| Compound | Symmetry | measured | Method | Shear modulus [GPa] | Young's modulus [GPa] | Poisson ratio | Density [g/cm³] | Hydrostatic bulk modulus [GPa] | Universal anisotropy index |
|---|---|---|---|---|---|---|---|---|---|
| Ni7PtSi8 | P-1 | - | DFT-r2SCAN | 87.6 | 227 | 0.29 | 6.99 | 182 | 1.5 |
| hexagonal Mn12Ti2P7 | P-6 | - | DFT-r2SCAN | 88.5 | 214 | 0.21 | 6.14 | 122 | 0.21 |
| monoclinic double perovskite TaHoSr2O6 | - | - | DFT-r2SCAN | 82.7 | 210 | 0.27 | 7.32 | 153 | 0.12 |
| tetragonal ScYO2S | P4mm | - | DFT-r2SCAN | 38.7 | 104 | 0.34 | 3.86 | 106 | 2.9 |
| monoclinic CrCs2H4F10 | P2_1/c | - | r2SCAN+U | 6.8 | 18.0 | 0.33 | 3.42 | 16.8 | 2.0 |
| rhombohedral ZrTe2 (zirconium ditelluride) | R-3m | ZrTe2 (P-3m1): density 6.38 g/cm³ | r2SCAN+rVV10 | 12.8 | 32.9 | 0.28 | 5.98 | 23.6 | 4.8 |
| tetragonal Mo2Nb3 | I4/mmm | - | DFT-r2SCAN | 63.9 | 174 | 0.36 | 9.23 | 213 | 1.4 |
| monoclinic Zn5Rh2Y4 | P2/m | - | DFT-r2SCAN | 23.1 | 62.6 | 0.35 | 6.42 | 70.5 | 0.64 |
| hexagonal Sn3Pt2PdLa3 | P-62m | - | DFT-r2SCAN | 42.7 | 112 | 0.31 | 9.77 | 95.2 | 0.10 |
| monoclinic InBi3S6 | P2_1/m | - | r2SCAN+rVV10 | 20.3 | 51.2 | 0.26 | 6.31 | 33.3 | 1.4 |
| Ca2ZrS4 | Pbam | - | DFT-r2SCAN | 32.2 | 82.5 | 0.28 | 3.11 | 62.0 | 0.46 |
| tetragonal MoCrBa2O6 | I4/mmm | - | r2SCAN+U | 102 | 255 | 0.25 | 6.68 | 169 | 0.02 |